DFT results

## Ni$_{4}$Hf$_{2}$ScGe$_{2}$Si$_{2}$ (space group Immm)
r²SCAN results
nearest-neighbour Ni–Si distance: 2.34 angstrom
nearest-neighbour Ni–Ge distance: 2.41 angstrom
nearest-neighbour Sc–Ge distance: 2.72 angstrom
nearest-neighbour Hf–Ni distance: 2.74 angstrom

## LaAgP2Se6 (space group P-31c)
r²SCAN+rVV10 results
nearest-neighbour P–Se distance: 2.19 angstrom
nearest-neighbour Ag–Se distance: 2.89 angstrom
nearest-neighbour La–Se distance: 3.03 angstrom

## Cs2MgSiS4 (space group Fddd)
r²SCAN+rVV10 results
nearest-neighbour Si–S distance: 2.14 angstrom
nearest-neighbour Mg–S distance: 2.40 angstrom
nearest-neighbour Cs–S distance: 3.53 angstrom

## AlFeCuO$_{4}$ (space group P4$_{1}$22)
r²SCAN+U results
nearest-neighbour Al–O distance: 1.90 angstrom
nearest-neighbour Cu–O distance: 1.95 angstrom
nearest-neighbour Fe–O distance: 2.01 angstrom